4H-CSi (P6₃mc, No. 186), C(Si)–Cᵢ complex, 4H, Si(k) site, q = +1, S = 1/2, approx. Cs symmetry by PBEsol on HSE06 geometries → summed spin population Σρ(C) 0.77 electrons, summed spin population Σρ(Si) 0.23 electrons
N₂OSi₂ (Cmc2₁, No. 36), C(N)–P(Si) complex, +1 charge state, S = 1/2, symmetry close to C1 by r²SCAN on HSE06 geometries → summed spin population Σρ(C) 0.77 electrons, summed spin population Σρ(N) 0.12 electrons, summed spin population Σρ(O) 0.08 electrons, summed spin population Σρ(P) 0.01 electrons, summed spin population Σρ(Si) 0.02 electrons
C (Fd-3m), Mg on C's site next to Si on C's site, charge -1, spin 1/2, about Cs symmetry by r²SCAN on HSE06 geometries → summed spin population Σρ(C) 0.96 electrons, summed spin population Σρ(Mg) 0.02 electrons, summed spin population Σρ(Si) 0.01 electrons
monoclinic ZrO2 (P21/c), C on O's site next to Hf on Zr's site, charge -1, spin 1/2, on the O site with 4 Zr at a mean 2.21 Å, about C1 symmetry by PBEsol on HSE06 geometries (remark: this charge is never the stable one) → summed spin population Σρ(C) 0.64 electrons, summed spin population Σρ(Hf) 0.00 electrons, summed spin population Σρ(O) 0.23 electrons, summed spin population Σρ(Zr) 0.13 electrons
baddeleyite-type HfO₂, C(O)–Sn(Hf) complex, S = 1/2 center of charge -1 and roughly C1 symmetry, on the O site coordinated by 4 Hf at 2.20 Å on average by hybrid DFT (HSE06) (remark: this charge is never the stable one) → summed spin population Σρ(C) 0.73 electrons, summed spin population Σρ(Hf) 0.11 electrons, summed spin population Σρ(O) 0.16 electrons, summed spin population Σρ(Sn) -0.01 electrons
monoclinic Ga₂O₃, C(O)–Mg(Ga) complex, charge state +2, S = 1/2, at the O site coordinated by 3 Ga (mean bond length 1.91 Å) and the Ga site coordinated by 6 O (mean bond length 2.00 Å), approximately C1 symmetry by DD-PBE0 on HSE06 geometries → summed spin population Σρ(C) 0.66 electrons, summed spin population Σρ(Ga) 0.08 electrons, summed spin population Σρ(Mg) 0.01 electrons, summed spin population Σρ(O) 0.26 electrons